DFT results

We ran AM05 on a Se substitutional on Sb (Se_Sb) (site 1 of 3) in Al6P2AsSb3 (#156) (1 in 12) (remark: doubtful: it includes the strain energy of another functional's geometry) and found that its energy of substitution is -0.7 eV.